Computed values

AlWNbC (space group P6₃mc), point defect Pb_Al, site fraction 1/8; DFT (PBEsol); electronic density of states near the Fermi level (within about 0.4 eV) 0.491 states/eV per atom
Al₄ZrBaSi₄ (space group P2/m); DFT (PBE) (remark: doubtful: the k-mesh, or the interpolation on it, may be too coarse); electronic density of states near the Fermi level (within about 0.4 eV) 0.366 states/eV per atom
Zr₂CN (space group P-3m1), neutral point defect V_Zr (next to 3 C and 3 N), simulation box of 36 atoms; DFT-LDA; electronic density of states near the Fermi level (within about 0.4 eV) 0.255 states/eV per atom
Sn₂Nb₂S₅ClSe₂ (space group Cm), near configuration; PBE+D3(BJ); electronic density of states near the Fermi level (within about 0.4 eV) 0.299 states/eV per atom
MnP-type platinum monosilicide, point defect Zn_Pt, doped with 25% zinc; rSCAN; electronic density of states near the Fermi level (within about 0.4 eV) 0.283 states/eV per atom
MoNbSe₄ (space group P-6m2), point defect W_Mo, site fraction 1/4; r2SCAN meta-GGA; electronic density of states near the Fermi level (within about 0.4 eV) 0.377 states/eV per atom
Pt₅La (space group P6/mmm), point defect Cu_Pt (6-fold site), doped with 6.67% copper; DFT (PBE); electronic density of states near the Fermi level (within about 0.4 eV) 0.672 states/eV per atom
W₂B (tungsten hemiboride) (space group I4/mcm), neutral point defect Oᵢ, biaxially strained by -2% in the (001) plane, cell of 24 atoms; PW91; electronic density of states near the Fermi level (within about 0.4 eV) 0.504 states/eV per atom
RuTiO₄ (space group Cmmm), point defect N_O (next to 2 Ru and 1 Ti), doped with 12.5% nitrogen; r2SCAN meta-GGA; electronic density of states near the Fermi level (within about 0.4 eV) 0.264 states/eV per atom
TiGeSi (space group Imm2), point defect Al_Ge, doped with 11.1% aluminum; rev-vdW-DF2; electronic density of states near the Fermi level (within about 0.4 eV) 0.571 states/eV per atom
Ni₃PtTi₄Si₄ (space group Pm); r2SCAN+rVV10; electronic density of states near the Fermi level (within about 0.4 eV) 0.454 states/eV per atom
TaSiC₂ (space group P3m1); RPBE; electronic density of states near the Fermi level (within about 0.4 eV) 0.401 states/eV per atom
Zn3Al5 (space group P2/m), Mg substituting for Zn (next to 9 Al and 3 Zn), 16.7% Mg; DFT (PBEsol); electronic density of states near the Fermi level (within about 0.4 eV) 0.351 states/eV per atom
C15 V₂Zr, neutral point defect Hᵢ, simulation box of 24 atoms; RPBE (remark: doubtful); electronic density of states near the Fermi level (within about 0.4 eV) 1.649 states/eV per atom
ThYN₂ (space group P4/mmm); AM05; electronic density of states near the Fermi level (within about 0.4 eV) 0.271 states/eV per atom
NbSi₂C₃ (space group P3m1), neutral point defect Si_Nb, simulation box of 24 atoms; DFT (PBEsol); electronic density of states near the Fermi level (within about 0.4 eV) 0.263 states/eV per atom
MoNbSe₂Te₂ (space group P-6m2), point defect Sb_Nb, site fraction 1/4; rVV10 (remark: doubtful); electronic density of states near the Fermi level (within about 0.4 eV) 0.357 states/eV per atom
GaInNAs (space group P3m1), neutral point defect V_N, simulation box of 36 atoms; DFT-LDA; electronic density of states near the Fermi level (within about 0.4 eV) 0.163 states/eV per atom
ZrN (zirconium(III) nitride) (space group P6₃/mmc); DFT-LDA; electronic density of states near the Fermi level (within about 0.4 eV) 0.281 states/eV per atom
ordered LiAg₂Sn₀.₅Ge₀.₅ (space group R-3m), neutral point defect Ge_Li, simulation box of 32 atoms; DFT (PBEsol) (remark: doubtful); electronic density of states near the Fermi level (within about 0.4 eV) 0.262 states/eV per atom
Co₃Ti₃GeSi₂ (space group P31m), neutral point defect Ge_Si, simulation box of 27 atoms; r2SCAN meta-GGA; electronic density of states near the Fermi level (within about 0.4 eV) 0.654 states/eV per atom
ZrTi2N3 (space group I4/mmm), V substituting for Ti, 1 in 10; r2SCAN meta-GGA; electronic density of states near the Fermi level (within about 0.4 eV) 0.383 states/eV per atom; spin polarisation in the vicinity of the Fermi level -0.71 %; cell spin magnetic moment 1.577 Bohr magnetons; maximum site-projected spin moment 1.554 Bohr magnetons
Al₂CoRh (space group P4/mmm); DFT (PBE); electronic density of states near the Fermi level (within about 0.4 eV) 0.357 states/eV per atom; spin polarisation in the vicinity of the Fermi level 17.71 %; maximum site-projected spin moment 0.308 Bohr magnetons
ordered Hf₀.₅Ti₀.₅N (space group P4/mmm); DFT (PBEsol); electronic density of states near the Fermi level (within about 0.4 eV) 0.401 states/eV per atom